Calculated properties

HSE06 ΔSCF on r2SCAN+rVV10 geometries gives a surface Hf atom (bonded to 5 O, and to O of the adsorbate; 1.3 Å below the adsorbate-free surface's top heavy atom) beside intact adsorbed Mo(CO)6 on bare monoclinic HfO2(001) (coverage 0.95 per nm²) (remark: its lab check passed, but had no case like this; the surface is metastable, as it has a lower form; its calibration, in a metal, may not carry over; a bond of the surface opens; less sure for a transition metal in a compound) a binding energy E$_b$ of the hafnium 4f7/2 level with respect to the vacuum level of the surface without adsorbates (calibrated to one measured line) of 22.02 eV.